formula & case & method & remark & result \\
\hline
amorphous In-Ga-Zn oxide (In:Ga:Zn = 2:1:3) & O atom (bonded to 1 In, 1 Ga and 2 Zn; 2.90 Å from the defect) at an O vacancy holding one H (charge -1; as H on metal; the missing O was bonded to 3 In and 1 Zn; nearest metals In at 2.0 Å, Zn at 2.4 Å, In at 2.4 Å, In at 2.5 Å and Zn at 2.9 Å) & r²SCAN & not checked against measurements; a learned potential made the glass; metals trap two of the electrons, and in HSE06 such forms are almost never as stable as charge +1; includes a lasting rearrangement of the glass; without the cell's charged background, about 0.2 eV higher per unit of positive charge; with the core hole its sign may differ & ΔEB(O 1s, initial state) with respect to the pristine-film O average 0.54 eV; initial-state ΔBE(O 1s) vs. the same atom without the defect -0.18 eV \\
N≡Ge3 in place of •Ge≡Ge3 near the (001) Ge/SiO2 interface & in the germanium, 1.0 Å away from interface 2 & HISS & one site in one model; shallow levels aren't counted & Fermi-level-independent charge state within the band gap of Ge 0.00 e \\